{"compound": "Ta3B4/3C-SiC(110) metal-semiconductor junction", "method": "r2SCAN", "specific interfacial energy [J m⁻²]": 3.15}
{"compound": "Ti3AlC2/diamond(111) metal-semiconductor junction", "method": "r2SCAN", "specific interfacial energy [J m⁻²]": -0.01}
{"compound": "Hf2Si/Si(100) metal-semiconductor junction, with Sc segregated at the interface", "method": "r2SCAN", "specific interfacial energy [J m⁻²]": 0.73}
{"compound": "ScIr/H-terminated diamond(100) metal-semiconductor junction", "method": "r2SCAN", "specific interfacial energy [J m⁻²]": 1.96}